Simulation summary

Formula & Symmetry & Theory & Remark & Result \\
\hline
ordered inverse spinel MnMg$_{2}$O$_{4}$ & - & r²SCAN+U and HSE06 & signs depend on the cell's orientation & e14 coefficient -0.03 C m⁻² \\
V$_{4}$FeNiO$_{12}$ & No. 5 & r²SCAN+U and HSE06 & signs depend on the cell's orientation & e14 coefficient 0.02 C m⁻²; e16 coefficient 0.04 C m⁻²; e21 coefficient 0.03 C m⁻²; e22 coefficient 0.04 C m⁻²; e23 coefficient -0.01 C m⁻²; e25 coefficient 0.06 C m⁻² \\
AlSrSi$_{5}$O$_{2}$N$_{7}$ & No. 1 & DFT-r2SCAN & signs depend on the cell's orientation & e31 coefficient -0.47 C m⁻²; e32 coefficient 0.58 C m⁻²; e33 coefficient -0.04 C m⁻²; e34 coefficient 0.81 C m⁻²; e35 coefficient 0.41 C m⁻²; e36 coefficient -0.07 C m⁻² \\
B3 beryllium selenide & - & DFT-r2SCAN & signs depend on the cell's orientation & e14 coefficient -0.27 C m⁻² \\
ordered SnSe$_{0.25}$S$_{0.75}$ & No. 6 & r²SCAN+rVV10 and r²SCAN & signs depend on the cell's orientation & e31 coefficient -0.05 C m⁻²; e32 coefficient -0.03 C m⁻²; e33 coefficient 0.35 C m⁻²; e35 coefficient 0.05 C m⁻² \\
Ag2CdSiTe2Se2 & C2 & r²SCAN+rVV10 and r²SCAN & signs depend on the cell's orientation & e34 coefficient -0.06 C m⁻²; e36 coefficient -0.13 C m⁻² \\
Mg2ScSbO6 & R3 & DFT-r2SCAN & signs depend on the cell's orientation & e11 coefficient -0.08 C m⁻²; e14 coefficient 0.03 C m⁻²; e15 coefficient 0.19 C m⁻²; e22 coefficient 0.17 C m⁻²; e31 coefficient -0.33 C m⁻²; e33 coefficient -0.03 C m⁻² \\
InYBa$_{2}$Se$_{5}$ & No. 36 & r²SCAN+rVV10 and r²SCAN & signs depend on the cell's orientation & e15 coefficient 0.05 C m⁻²; e24 coefficient 0.13 C m⁻²; e31 coefficient 0.01 C m⁻²; e32 coefficient 0.27 C m⁻²; e33 coefficient 0.05 C m⁻² \\